First-principles data

formula  space group  system  method  remark  result  measured
KO<sub>3</sub>RbSn<sub>2</sub>  R-3m  (0001) in-plane biaxial strain of +1%  DFT-PBEsol  -  energy relative to the unstrained cell 1.168 meV/atom; mean in-plane stress, positive in tension 1.020 GPa  -
FeIrMnNi<sub>5</sub>  Pmm2  -  PET-OMat-S (machine-learned potential)  -  bulk modulus 173 GPa  -
Mg<sub>4</sub>N<sub>4</sub>V  P-43m  (110) in-plane biaxial strain of -2.4%  PET-OMat-S (machine-learned potential)  -  energy relative to the unstrained cell 11.27 meV/atom; mean in-plane stress, positive in tension -6.233 GPa  -
Cu<sub>2</sub>GePbS<sub>4</sub>  I-4  (001) in-plane biaxial strain of -2.4%  DFT-PBEsol  without LO-TO splitting  highest zone-center phonon frequency 350 cm-1  -
Al3PAs2  P3m1  -  mBJ  -  mean electron effective mass 0.36 m_e  -
Al<sub>4</sub>AsGa<sub>2</sub>PSb<sub>4</sub>  P3m1  (0001) in-plane biaxial strain of -1.6%  PBEsol+D3(BJ)  doubtful: it includes the strain energy of another functional's geometry  energy relative to the unstrained cell 0.906 meV/atom  -
Al<sub>3</sub>BGa<sub>2</sub>N<sub>6</sub>  P31m  (0001) in-plane biaxial strain of +2%  PET-OMAD-S (machine-learned potential)  -  energy relative to the unstrained cell 11.48 meV/atom; mean in-plane stress, positive in tension 8.931 GPa  -
ilmenite-type lithium tantalate  R-3  -  DFT-r2SCAN  -  theoretical band gap 4.87 eV  LiTaO3 (R3c): band gap 4.7 eV